[HSE06 hybrid DFT] O-deficient site (V_O) with added H close to the a-La2O3/a-SiO2 interface, a-SiO2 side of interface 1, d = 1.6 Å (remark: one site in one model): net spin moment (charge state 0) = 1 μB, length of the H atom's shortest bond, to Si (charge state 0) = 1.470 Å, intrinsic atomic orbital (IAO) charge of the H atom (charge state 0) = -0.17 e, largest Hirshfeld spin of one atom, on Si (charge state 0) = 0.49 μB
[harmonic transition-state theory on optB88-vdW//rev-vdW-DF2] reaction Al(CH3CH(CH2)CH3)* → Al* + CH3CH(CH2)CH3* on Al-terminated D023-ZrAl3(110) (remark: the same calculation in rev-vdW-DF2 missed its lab check on barriers): log10 of the forward rate constant in s⁻¹ (200 °C) = 3.5, log10 of the forward rate constant in s⁻¹ (300 °C) = 5.1, log10 of the forward rate constant in s⁻¹ (400 °C) = 6.2, log10 of the backward rate constant in s⁻¹ (300 °C, per site at unit coverages) = 5.3